Calculated properties

- In5AlP4Sb2 in P3m1, Sn substituting for Sb (site 1 of 2), 1 in 6: DFT (r2SCAN) energy of substitution 0.6 eV